We ran DFT (r2SCAN) on PbTi(PO4)2 (C2/c) and found that its electron m* (∥ b) is 1.8 m0 and its electron effective mass at 5° from the normal to the bc plane is 7.4 m0.

We ran r2SCAN+rVV10 on PbInSnBr5 (C2/c) and found that its minimum tin–bromine bond distance d_min is 2.73 Å, its minimum lead–bromine bond distance d_min is 3.00 Å and its minimum indium–bromine bond distance d_min is 3.07 Å.

When intermetallic YSc4Ga5 (P4/mmm) is calculated with DFT (r2SCAN), the Vzz(Y) is -1.76 ×10²¹ V/m² and the EFG asymmetry (Y) is 0.00.

When Zr2Fe3Sn (P63/mmc) is calculated with DFT (r2SCAN), the Vzz(Sn) is -2.19 ×10²¹ V/m² and the EFG asymmetry (Sn) is 0.00.

We ran DFT (r2SCAN) on Cu10Co4MnSn5S20 (I-4) and found that its minimum cobalt–sulfur bond distance d_min is 2.28 Å, its minimum copper–sulfur bond distance d_min is 2.30 Å, its minimum manganese–sulfur bond distance d_min is 2.40 Å and its minimum tin–sulfur bond distance d_min is 2.44 Å.

When CuN4S4Cl2 (Pnma) is calculated with r2SCAN+rVV10, the electron band mass is 19.00 m0.

When intermetallic Ba2SrGa2 (Immm) is calculated with DFT (r2SCAN), the mean Bader atomic volume of barium is 32.7 Å³, the mean Bader atomic volume of strontium is 27.2 Å³ and the mean Bader atomic volume of gallium is 44.1 Å³.

We ran DFT (r2SCAN) on vanadium rhodium carbide (V2RhC) (R-3m) and found that its average net Bader charge per V atom is 1.32 e, its average net Bader charge per Rh atom is -0.88 e and its average net Bader charge per C atom is -1.76 e.

We ran DFT (r2SCAN) on Ag8Te2S (C2/m) and found that its unscreened Drude plasma frequency ħω_p is 2.65 eV, its lowest principal unscreened plasma frequency is 2.23 eV, its energy of the lowest plasmon mode is 11.30 eV, its solar absorptance at zero transmittance is 61 %, its luminous transmittance T_lum for a 10 nm thin film is 38 % and its energy width ΔE of the hyperbolic window is 0.00 eV.

We ran DFT (r2SCAN) on Zr6C2ON3 (C2/m) and found that its bulk modulus B is 235 GPa.

We ran r2SCAN+rVV10 on intermetallic Sr2Cu3 (P-3m1) and found that its Vzz(Sr) is -4.13 ×10²¹ V/m², its EFG asymmetry (Sr) is 0.00, its Sr NQCC (absolute value) is 30.5 MHz and its highest nuclear quadrupole resonance frequency of strontium is 5.08 MHz.

We ran r2SCAN+rVV10 on C13H22O2 (Cc) and found that its theoretical energy band gap is 4.0 eV.